Within HSE06+D3, CuHgTeI (No. 51) is found to have a theoretical least direct gap of 2.01 eV, a theoretical band gap with spin-orbit coupling of 1.81 eV, a density of 7.20 g/cm³ and an energy above competing phases of 39 meV/atom.
La$_{4}$ThAu$_{2}$Bi (No. 140) was studied in r²SCAN+rVV10, where its formation energy equals -0.69 eV per atom.
CsAgTe (Cmcm) was studied in r²SCAN+rVV10, where its density equals 4.97 g/cm³, its energy above competing phases equals 78 meV/atom and its cohesive energy equals 2.83 eV/atom.
Cs$_{3}$WAsSe$_{3}$ (No. 62) was studied in HSE06, where its theoretical least direct gap equals 2.15 eV and its theoretical band gap with spin-orbit coupling equals 2.12 eV.
Within r2SCAN, Ti$_{4}$RuO$_{10}$ (No. 136) is found to have a largest atomic moment of 1.11 μB, a magnetisation of 0.00 T and a lead of parallel spins over the best other order of -9 meV per magnetic atom.
Within r2SCAN, TlGdSe$_{2}$ (No. 194) is found to have a volume of 29.7 Å³ per atom.
BaAg$_{2}$GeSeS$_{3}$ (No. 8) was studied in HSE06, where its theoretical least direct gap equals 1.97 eV and its theoretical band gap with spin-orbit coupling equals 1.46 eV.
Within r²SCAN+U, the (10-1) surface of SrBi2O4 (C2/c) is found to have a surface energy of 0.26 J/m².
Within r2SCAN, the (001) surface plane of LiAg$_{3}$Ta$_{4}$O$_{12}$ (No. 6) is found to have a surface energy of 1.09 J/m².
Within r2SCAN, TaMnGa$_{4}$Al$_{2}$ (No. 129) is found to have a largest atomic moment of 3.12 μB, a magnetisation of 0.00 T, a size of the spin polarisation at Fermi level of 0.00 % and a lead of parallel spins over the best other order of -82 meV per magnetic atom.
Within r2SCAN, Na$_{5}$NdO$_{4}$ (No. 71) is found to have a shear modulus of 36 GPa and a Young's modulus of 89 GPa.
CaScAl$_{3}$O$_{7}$ (No. 2) was studied in HSE06, where its volume equals 13.5 Å³ per atom.
Within DD-RSH-CAM with spin-orbit coupling, MgGa$_{2}$Te$_{4}$ (No. 82) is found to have a theoretical excess of the least direct gap over the band gap by DD-RSH-CAM of 0.16 eV.
Within r2SCAN, the (110) surface plane of MgRh$_{2}$Ga (No. 123) is found to have a surface energy of 1.82 J/m².
zinc-blende indium(III) nitride was studied in r²SCAN+rVV10, where its shear modulus equals 54 GPa and its Young's modulus equals 143 GPa.
BaAl$_{2}$ZrO$_{6}$ (No. 15) was studied in r2SCAN, where its shear modulus equals 66 GPa and its Young's modulus equals 170 GPa.